Computed values

* K5AgSb2 (space group R-3m): r2SCAN+rVV10 conduction-band effective mass 0.22 m_e
* CdGaInSe3Te (space group No. 1): r2SCAN+rVV10 mean atomic volume 29.0 A^3/atom